With PBE0-D3(BJ)/SMD//B3LYP-D4, we obtain for HF attack on a Ge(OH)F₂-OSiH₃ cluster representing oxidized SiGe with Ge–O bond rupture in aqueous medium (3 further explicit waters, etchant at 1 mol/L, associative path) (remark: this method missed its lab check) a first transition-state Gibbs energy referenced to infinitely separated reactants (germanium–fluorine bond formation and 2 hydrogen transfers, 25 °C) of 24.0 kJ mol⁻¹, a ΔG of the first intermediate (adduct) vs. separated reactants at 25 °C of -9.0 kJ mol⁻¹, a Gibbs free energy of TS2 (Ge–O bond formation with H transfer) relative to the separated reactants at 25 °C of 8.3 kJ mol⁻¹, a ΔG(separated reactants → adduct Int2) at 25 °C of -19.4 kJ mol⁻¹, a ΔG‡ of TS3 (step with 2 H transfers) with respect to the separated reactants at 25 °C of 0.5 kJ mol⁻¹ and a Gibbs free energy of the third intermediate (adduct) relative to the separated reactants at 25 °C of -1.5 kJ mol⁻¹.
Calculations on the aqueous cleavage of the Si-N bond of Si(NH2)F2-NHSiH3 (a cluster model of silicon nitride) by OH⁻ with N(CH3)4⁺ (3 further explicit waters, etchant at 1 mol/L, its parts already together, associative path) with ωB97M-V/SMD//B3LYP-D4 (remark: this method missed its lab check; the vibrations don't confirm a saddle) yield a relative Gibbs energy of TS1 (Si-O bond forming and H transfer, 25 °C, separated reactants taken as zero) of 36.7 kJ mol⁻¹.
With r2SCAN-D4/SMD//B3LYP-D4, we obtain for the SiF₃-CH₂NH₂ cluster (modelling a low-k film, as deposited or after a plasma) undergoing Si-C bond cleavage by HF₂⁻ in water (3 further explicit waters, etchant at 1 mol/L, associative path) (remark: this method missed its lab check; no saddle was found, so a constrained structure stands in for it) a free energy of the Si–F bond-forming transition state TS1 relative to the isolated reactants at 25 °C of 3.6 kJ mol⁻¹.
With ωB97M-V/C-PCM//B3LYP-D4, we obtain for neutral aqueous hydrolysis of Si(OH)₃–Ge(SiH₃)₃ (a cluster mimicking SiGe) at the Si–Ge bond (3 further explicit waters, in pure water, associative path) (remark: this method missed its lab check; in ωB97M-V/SMD it lies below a neighboring minimum, so is no barrier from that side) a free energy of the Si–O bond-forming transition state TS1 relative to the isolated reactants at 25 °C of 55.7 kJ mol⁻¹ and a ΔG‡ for H transfer via TS3 measured from the separated reactants at 25 °C of 40.3 kJ mol⁻¹.
With DLPNO-CCSD(T)/CBS//B3LYP-D4 plus ωB97M-V/SMD solvation, we obtain for the aqueous cleavage of the Si-C bond of SiF3-CH=CH2 (a cluster model of a low-k film, as made or after a plasma) by F⁻ (3 further explicit waters, etchant at 1 mol/L, associative path) (remark: this method missed its lab check; no saddle was found, so a constrained structure stands in for it; in ωB97M-V/SMD it lies below a neighboring minimum, so is no barrier from that side) a free energy of the Si–F bond-forming transition state TS1 relative to the isolated reactants at 25 °C of 31.3 kJ mol⁻¹.
Calculations on Si–N bond scission by NH₄⁺/HF₂⁻ in water for the Si(NH₂)F₂-N(SiH₃)₂ cluster model of silicon nitride (3 further explicit waters, etchant at 1 mol/L, its parts already together, associative path) with LC-ωPBE-D3(BJ)/SMD//B3LYP-D4 (remark: this method missed its lab check; in ωB97M-V/SMD it lies below a neighboring minimum, so is no barrier from that side) yield a relative Gibbs energy of TS1 (Si-F bond forming and H transfer, 25 °C, separated reactants taken as zero) of 38.1 kJ mol⁻¹ and a ΔG(TS4) vs. separated reactants (H transfer, 25 °C) of -50.0 kJ mol⁻¹.
With ωB97M-V/C-PCM//B3LYP-D4, we obtain for B–O hydrolysis assisted by NH₃(aq) in borosilicate glass modeled as the BF₂–OSi(OH)₃ cluster (3 further explicit waters, etchant at 1 mol/L, associative path) (remark: this method missed its lab check; no saddle was found, so a constrained structure stands in for it; in ωB97M-V/SMD it lies below a neighboring minimum, so is no barrier from that side) a first transition-state Gibbs energy referenced to infinitely separated reactants (boron–oxygen bond formation and 2 hydrogen transfers, 25 °C) of 9.3 kJ mol⁻¹.
Calculations on the oxidation of the Ge-Ge bond in the GeH₂(OH)-GeH₃ cluster (a model for germanium) by H₂O₂ in the presence of HCl in aqueous medium (3 further explicit waters, etchant at 1 mol/L, its parts already together, multistep oxidation) with LC-ωPBE-D3(BJ)/SMD//B3LYP-D4 (remark: this method missed its lab check; no saddle was found, so a constrained structure stands in for it) yield a free energy of the Ge–O bond-forming transition state TS1 relative to the isolated reactants at 25 °C of 21.1 kJ mol⁻¹.